Within DFT-PBEsol, the lanthanum zinc silicide La2ZnSi (P4/mmm) is found to have an E_form of -0.46 eV atom⁻¹.

Within DFT-PBEsol, TiIrCoPt (F-43m) is found to have a V/N of 13.9 Å^3/atom.

Experimentally, SiC (phase not stated) has a density of 3200 kg/m³ (filament). carborundum (SiC) (Cm) was studied in DFT-r2SCAN, where its ρ_calc equals 2.946 g/cm³, its avg. NN distance rNN equals 1.773 Å, its lattice parameter a equals 9.015 Å, its unit cell dimension b equals 3.021 Å, its lattice constant c equals 9.975 Å and its lattice angle β of the conventional cell equals 93.20 degrees.

Within DFT-r2SCAN, the yttrium palladium germanide YPd5Ge2 (Immm) is found to have a density of states within about 0.2 eV of the Fermi energy of 0.401 states/eV per atom.

the barium scandium aluminum oxide BaScAl2O6 (R-3) was studied in OFR2, where its E_form equals -2.90 eV atom⁻¹.

the Co-Pd-In compound CoPd3In2 (Cm) was studied in DFT-PBEsol, where its average distance from the Pd site to its 12 nearest neighbors equals 2.825 Å.

Ga5Al3Se7S (P3m1) was studied in mTASK (remark: doubtful), where its average electron effective mass equals 0.36 m0.

Within SevenNet-l3i5 (machine-learned potential), Pu4SeS3 (Pm-3m) (+2.4% biaxial strain in the (001) plane) is found to have an energy relative to the unstrained structure of 13.16 meV per atom and an average in-plane stress (σxx + σyy)/2 (tensile > 0) of 3.716 GPa.

Within DFT-HSE06, the tantalum iron antimonide Ta6FeSb2 (P-62m) is found to have a V/N of 17.8 Å^3/atom.

Within DFT-HSE06, Ti4Rh4Sb3As (P-43m) is found to have a V/N of 18.1 Å^3/atom.

Fr4K2ICl5 (P-3m1) (under an applied pressure of 2 GPa) was studied in HSEsol, where its theoretical Eg^dir equals 4.336 eV.

Within DFT-r2SCAN, Ca2AlTaO6 (Fm-3m) is found to have a V/N of 11.3 Å^3/atom.

Within PET-OMat-S (machine-learned potential), Rb2KNaCu2P2 (Pm) is found to have a V/N of 27.2 Å^3/atom.

the strontium zinc hydride Sr2ZnH6 (P-3m1) was studied in SevenNet-0 (machine-learned potential), where its C44 equals 20.62 GPa, its Poisson's ratio (Voigt–Reuss–Hill average) equals 0.244, its vL (polycrystal) equals 4.193 km s⁻¹, its transverse acoustic velocity vT in polycrystalline form equals 2.438 km s⁻¹ and its θD^el equals 355.0 K.

the Sr-Ni compound Sr2Ni3 (P-3m1) was studied in DFT-HSE06, where its density of states within about 0.2 eV of the Fermi energy equals 0.527 states/eV per atom, its Hill shear modulus equals 17.08 GPa, its Hill-averaged Young's modulus equals 44.47 GPa, its C11 equals 112.1 GPa, its C12 equals 39.42 GPa and its C13 equals 6.28 GPa.

As measured, unstrained SrTiO3 (cubic, Pm-3m) has a refractive index of 2.41 (298 K). Within HSE06+BSE, cubic SrTiO3 (Pm-3m) (+3% shear strain between [001] and [110]) is found to have a reflectance R at λ = 589 nm of 19.02 % and a n(589 nm) of 2.547.

the W-Mo-Co compound WMoCo2 (P4/mmm) was studied in DFT-r2SCAN, where its ρ_calc equals 12.90 g/cm³, its avg. NN distance rNN equals 2.618 Å, its lattice parameter a equals 2.640 Å, its lattice constant c equals 7.342 Å and its average distance from the Co site to its 12 nearest neighbors equals 2.625 Å.

Within AM05+SOC, the lithium iron nitride LiFeN (Pmn2_1) is found to have a density of states within about 0.2 eV of the Fermi energy of 0.376 states/eV per atom.

Within rev-vdW-DF2, ZrSeS4 (P2/m) is found to have a K0 of 36 GPa.

Within DFT-HSE06, the Li-Nb-Rh-Tl compound LiNbRhTl (F-43m) is found to have an E_form of -0.30 eV atom⁻¹.

strontium nitride hydride (Sr2NH) (Fd-3m) (in the Sr2NF lattice) was studied in DFT-HSE06, where its theoretical energy band gap equals 2.56 eV.

In experiments on YVO4 (I41/amd) at ambient pressure, the optical gap is 4.0 eV (absorption edge, approximate). Within r2SCAN0, scheelite-type yttrium vanadate (under an applied pressure of 1.5 GPa) is found to have a theoretical energy band gap of 5.55 eV.

Within DFT-HSE06, the calcium lithium phosphide CaLi4P2 (R-3m) is found to have a theoretical energy band gap of 1.75 eV.

P8Te9 (R-3m) was studied in HSE06+D3(BJ), where its theoretical energy band gap equals 0.00 eV.